Calculated properties

When a rearranged form of bare C54-TiSi2(001), after adsorbing 3.8 Cl per nm² (simulation cell with a 1.57 nm² cross-section parallel to the surface) is calculated with r2SCAN+rVV10 (remark: a rebuilt layer, which a real surface needn't reach; from a provisional projection), the ICOHP before modification, averaged over the intact back bonds to the Si and Ti neighbors of surface Ti that goes on to bind 1 added Cl is -1.87 eV and the mean ICOHP of the unbroken Ti–Si and Ti–Ti backbonds after surface modification (surface Ti bound to 1 of the added Cl atoms) is -1.48 eV.